First-principles data

r2SCAN+rVV10 run on a free-standing (011) film of 8 cation layers cut from polar orthorhombic (Pca21) Hf0.5Zr0.5O2, polar axis c, Hf and Zr in alternate planes, at -1.5% biaxial strain, bare (remark: not checked against measurements; it may have no barrier to the lower form; only metastable) finished: cation layer 1 effective coordination number (layers numbered from the +P face) = 5.4, cation layer 2 effective coordination number (layers numbered from the +P face) = 6.7, cation layer 3 effective coordination number (layers numbered from the +P face) = 6.4, cation layer 4 effective coordination number (layers numbered from the +P face) = 6.3, cation layer 5 effective coordination number (layers numbered from the +P face) = 6.6, cation layer 6 effective coordination number (layers numbered from the +P face) = 6.8
r2SCAN+rVV10 run on free-standing (111) slab of nonpolar orthorhombic (Pbcn) HfO2 with 5 cation layers, clean surfaces, biaxial strain ε = -3%, indices of the 4.9 × 5.7 × 5.2 Å bulk cell (remark: not checked against measurements; it may have no barrier to the lower form; only metastable) finished: effective coordination number (ECoN) of cation layer 1 from the higher-vacuum-level surface = 5.2, effective coordination number (ECoN) of cation layer 2 from the higher-vacuum-level surface = 5.9, effective coordination number (ECoN) of cation layer 3 from the higher-vacuum-level surface = 6.2, effective coordination number (ECoN) of cation layer 4 from the higher-vacuum-level surface = 6.4, effective coordination number (ECoN) of cation layer 5 from the higher-vacuum-level surface = 5.4
r2SCAN+rVV10 run on free-standing GeO2(001) (α-PbO2-type parent phase, Pbcn, No. 60, thickness of 6 cation layers), pristine surface, indexed using lattice parameters 4.3, 5.3 and 4.8 Å (remark: not checked against measurements) finished: effective coordination number in cation layer 1 from the surface, averaged over both faces = 4.8